Calculated properties

Within DFT (r2SCAN), Li4Pd2TlGe (P-4m2) is found to have a Ge 4s electron count per atom (filled states) of 1.5, an occupied Ge 4s band centre relative to EF of -8.88 eV, a Ge 4p electron count per atom (filled states) of 3.3 and an occupied Ge 4p band centre relative to EF of -2.89 eV.

GaAlF4 (C2/m) was studied in r²SCAN+rVV10, where its Ga 4s electron count per atom (filled states) equals 1.7, its VBM-referenced center of mass of the occupied Ga 4s partial DOS equals -1.59 eV, its Ga 4p electron count per atom (filled states) equals 0.5, its VBM-referenced center of mass of the occupied Ga 4p partial DOS equals -3.56 eV, its Al 3p electron count per atom (filled states) equals 0.5 and its VBM-referenced center of mass of the occupied Al 3p partial DOS equals -6.14 eV.

Mn2FeTa6O18 (C2/m) was studied in r²SCAN+U, where its Mn 3d electron count per atom (filled states) equals 5.1, its VBM-referenced center of mass of the occupied Mn 3d partial DOS equals -2.42 eV, its Fe 3d electron count per atom (filled states) equals 6.1, its VBM-referenced center of mass of the occupied Fe 3d partial DOS equals -3.27 eV, its Ta 5d electron count per atom (filled states) equals 2.3 and its VBM-referenced center of mass of the occupied Ta 5d partial DOS equals -5.31 eV.

Within DFT (r2SCAN), V3Ni2N (P4_132) is found to have a V 3d electron count per atom (filled states) of 3.8, an occupied V 3d band centre relative to EF of -2.14 eV, a Ni 3d electron count per atom (filled states) of 8.8, an occupied Ni 3d band centre relative to EF of -2.20 eV, a N 2p electron count per atom (filled states) of 4.1 and an occupied N 2p band centre relative to EF of -5.94 eV.

Within DFT (r2SCAN), CaMn2C2 (Fddd) is found to have a Mn 3d electron count per atom (filled states) of 5.7, an occupied Mn 3d band centre relative to EF of -2.89 eV, a C 2p electron count per atom (filled states) of 3.6 and an occupied C 2p band centre relative to EF of -4.02 eV.

GdFe(CN)6·4H2O (Cmcm) was studied in r²SCAN+rVV10, where its C 2p electron count per atom (filled states) equals 2.5, its VBM-referenced center of mass of the occupied C 2p partial DOS equals -3.47 eV, its O 2p electron count per atom (filled states) equals 5.0, its VBM-referenced center of mass of the occupied O 2p partial DOS equals -4.36 eV, its N 2p electron count per atom (filled states) equals 3.6 and its VBM-referenced center of mass of the occupied N 2p partial DOS equals -3.06 eV.

C16H18CdN12O2S2 (P-1) was studied in r²SCAN+rVV10, where its Cd 4d electron count per atom (filled states) equals 10, its VBM-referenced center of mass of the occupied Cd 4d partial DOS equals -7.01 eV, its C 2p electron count per atom (filled states) equals 2.5, its VBM-referenced center of mass of the occupied C 2p partial DOS equals -5.41 eV, its O 2p electron count per atom (filled states) equals 5.0 and its VBM-referenced center of mass of the occupied O 2p partial DOS equals -5.02 eV.

Within DFT (r2SCAN), TiCuSiAs (P4/nmm) is found to have an As 4s electron count per atom (filled states) of 1.6, an occupied As 4s band centre relative to EF of -12.08 eV, an As 4p electron count per atom (filled states) of 3.9 and an occupied As 4p band centre relative to EF of -4.29 eV.